Simulation summary

Formula & Case & Theory & Remark & Net s spin on the atom (in its PAW sphere) [electrons] & Net p spin on the atom (in its PAW sphere) [electrons] \\
\hline
amorphous InGaZnO4 & O atom (neighbours Ga at 1.78 Å (which has 3 O), Zn at 1.94 Å (5 O), Zn at 2.05 Å (6 O); 2.83 Å from the defect) at an O vacancy (charge +1; the missing O was bonded to 1 In, 1 Ga and 2 Zn; nearest metals Ga at 1.9 Å, Zn at 2.2 Å, Zn at 2.3 Å, In at 2.5 Å and Zn at 3.3 Å) & HSE06 on r²SCAN geometries & a learned potential made the glass; it may ionize in a larger cell; this form is never the stable one in HSE06 & 0.005 & 0.047 \\